Calculated properties

wurtzite GaN [P63mc], Mg on Ga's site next to interstitial Li, charge 0, atom: Mg with 4 N at 1.96 to 2.11 Å and 1 Li at 2.30 Å, part of the defect by r2SCAN meta-GGA -> Mg Bader charge q (ground state) 1.61 e
orthorhombic iridium monosilicide [Pnma], vacancy-assisted magnesium migration, Si-site species + V_Si pair, cell setting with b < a < c by r2SCAN meta-GGA -> Q_Bader(Mg), lowest-energy state 1.60 e, magnetic moment of Mg in the lowest-energy state 0 μ_B, ΔV_rel (ground state) 0.3 Å3, closest Mg-Ir contact in the lowest-energy structure 2.57 Å, closest Mg-Si contact in the lowest-energy structure 2.67 Å